{"compound": "TiWMoAl", "space_group": "F4̄3m", "system": "neutral titanium-on-aluminum antisite (Ti_Al), 32-site supercell", "method": "DFT-PBEsol", "density of states within about 0.4 eV of the Fermi energy [states/eV per atom]": 0.794}
{"compound": "CuAl2-type iron digermanide", "system": "arsenic replacing germanium (As_Ge), 1 in every 16 substituted", "method": "r²SCAN+rVV10", "density of states within about 0.4 eV of the Fermi energy [states/eV per atom]": 0.412, "spin polarization near EF [%]": -6.28, "M_tot per cell [Bohr magnetons]": 13.35, "largest local spin magnetic moment μ_spin [Bohr magnetons]": 2.010}
{"compound": "Ti₅Ge₃O", "space_group": "P6₃/mcm", "system": "manganese replacing titanium (Mn_Ti) (8-fold site), 1 in every 20 substituted", "method": "hybrid DFT (HSE06)", "density of states within about 0.4 eV of the Fermi energy [states/eV per atom]": 0.403}
{"compound": "FeNiSnO₄", "space_group": "Imma", "system": "neutral vacant iron site (Vac_Fe), 28-site supercell", "method": "DFT (r2SCAN)", "density of states within about 0.4 eV of the Fermi energy [states/eV per atom]": 0.164, "spin polarization near EF [%]": -99.85, "M_tot per cell [Bohr magnetons]": 6, "largest local spin magnetic moment μ_spin [Bohr magnetons]": 3.778}
{"compound": "Ba₂Sr₃Ga₅Sn", "space_group": "P6̄m2", "system": "antimony replacing tin (Sb_Sn), 1 in every 4 substituted", "method": "DFT-PBEsol", "remark": "doubtful", "density of states within about 0.4 eV of the Fermi energy [states/eV per atom]": 0.347}
{"compound": "Hf4SnC2Bi", "space_group": "P-6m2", "system": "neutral O interstitial, 32-atom cell", "method": "hybrid DFT (HSE06)", "density of states within about 0.4 eV of the Fermi energy [states/eV per atom]": 0.301}
{"compound": "Ga₄Al₂P₄SbAs", "space_group": "Cmmm", "method": "DFT (r2SCAN)", "density of states within about 0.4 eV of the Fermi energy [states/eV per atom]": 0.416}
{"compound": "LaAgGa2In", "space_group": "F222", "method": "DFT-PBEsol", "density of states within about 0.4 eV of the Fermi energy [states/eV per atom]": 0.283}
{"compound": "Sc₂GeTe", "space_group": "R3̄m", "system": "neutral scandium-on-germanium antisite (Sc_Ge), 28-site supercell", "method": "DFT (r2SCAN)", "density of states within about 0.4 eV of the Fermi energy [states/eV per atom]": 0.494}
{"compound": "SrNi₂Al₉", "space_group": "P6/mmm", "system": "neutral vacant aluminum site (Vac_Al) (2-fold site), 24-site supercell", "method": "DFT (r2SCAN)", "density of states within about 0.4 eV of the Fermi energy [states/eV per atom]": 0.240}
{"compound": "Y₂Pt₃CuGe₄", "space_group": "C222", "system": "nickel replacing platinum (Ni_Pt) (4-fold site), 1 in every 9 substituted", "method": "DFT (LDA)", "density of states within about 0.4 eV of the Fermi energy [states/eV per atom]": 0.435}
{"compound": "Cu6CrO8", "space_group": "Fm-3m", "system": "neutral F interstitial, 30-atom cell", "method": "DFT-PBEsol", "density of states within about 0.4 eV of the Fermi energy [states/eV per atom]": 0.400, "spin polarization near EF [%]": -3.18, "M_tot per cell [Bohr magnetons]": 4.379, "largest local spin magnetic moment μ_spin [Bohr magnetons]": 2.118}